DFT results

ScCu2Ag3 (space group Imm2) | r2SCAN (remark: doubtful: the cell and its end members may not have kept one structure) | ΔE_mix vs. F-43m ScCu5 and F-43m ScAg5: 5.211 meV/atom
triclinic Be4Si4SbNAs6 (space group P1, No. 1) | r2SCAN+D3(BJ) (remark: doubtful: the gap is so narrow that the bands may be inverted) | orientationally averaged effective hole mass (harmonic average): 0.244 m₀
tetragonal Mn-Fe-Pt-Ni compound MnFePt2Ni12 (space group P4/mmm, No. 123), substitutional Ag impurity at the Ni site (next to 2 Mn, 8 Ni and 2 Pt), 1-in-24 replacement | r2SCAN | cell parameter a: 5.121 Å | lattice parameter c: 7.144 Å | average distance from the impurity site to the 12 nearest atoms: 2.629 Å | relative variation of the volume per atom: 1.936 %
tetragonal Zr-Ag-Al compound Zr2AgAl2 (space group P4/mbm, No. 127), (100) slab, 6.6 Å slab | vdW-DF3-opt2 (remark: doubtful: it includes the strain energy of another functional's geometry) | surface energy per unit area: 2.0 J/m2
Bi2SbGaTe6 (space group Pm), sheet, 1 layer | HSE06 | calculated bandgap: 0.6 eV
CoNi2Si6 (space group C2/m), (100) surface, 3.8 Å film | MACE-MPA-0 (machine-learned potential) | surface energy per unit area: 1.4 J/m2
rhombohedral CaBi2ZrO6 (calcium bismuth zirconium oxide) (space group R3, No. 146), substitutional Sn impurity at the Bi site (site 2 of 2), 1-in-8 replacement | SOGGA | calculated maximum gap around the Fermi energy: 1.620 eV | calculated E_LUMO − E_HOMO: 0.360 eV
cubic PdGeTe (space group P213, No. 198), neutral Ge-on-Pd antisite defect, supercell size: 24 atoms | HSE06 | electronic density of states near the Fermi level (within about 0.4 eV): 0.274 states/eV per atom
monoclinic FrAg2CuSe2 (francium silver copper selenide) (space group C2/m, No. 12), neutral Ag vacancy, supercell size: 24 atoms | r2SCAN+D4 | calculated maximum gap around the Fermi energy: 1.635 eV | calculated E_LUMO − E_HOMO: 0.320 eV
CdClI (space group P21/m), sheet, 1 layer | HSE06+D3 | calculated minimum direct band gap: 3.961 eV
trigonal Hf2Zr2NbS10 (hafnium zirconium niobium sulfide) (space group P-3m1, No. 164), neutral Zr vacancy, relative to the pure elements, supercell of 45 atoms | r2SCAN+D3(BJ) (remark: doubtful: the cells may differ in a second way, such as a distortion that only some of them made, so their differences needn't come from the stated change) | defect formation enthalpy ΔHf: 7.7 eV
Ti3AlC (space group R-3m), Br substituting for C, 1 in 7 | LDA | electronic density of states near the Fermi level (within about 0.4 eV): 0.863 states/eV per atom
monoclinic Mg2Cd2S3Se (space group Cm, No. 8), (010) slab, 8.2 Å slab | HSE06 | CBM depth below vacuum: 3.5 eV
cubic Pd13Te3 (palladium telluride) (space group Fd-3m, No. 227) | r2SCAN | electronic density of states near the Fermi level (within about 0.4 eV): 0.546 states/eV per atom
tetragonal Zr4RhGe (zirconium rhodium germanide) (space group I422, No. 97), (100) slab, 9.8 Å slab | r2SCAN | work function φ: 3.2 eV
TiPdP (space group Pnma), (001) surface, 14.6 Å film | r2SCAN (remark: doubtful: it includes the strain energy of another functional's geometry) | surface energy per unit area: 1.7 J/m2